Crystal, System, Theory, Remark, "ε(+1/-1) − E_VBM, 4H-SiC [eV]"
Si-site vacancy in the interface region of SiO2 on a 4H-SiC(11-20) substrate, "6.8 Å into the 4H-SiC from interface 1, at a site bonded to 4 C", HISS, one site in one model; a metastable level in HSE06; the defect moves or rebonds away from this site; the same calculation in HSE06 missed its lab check, 2.28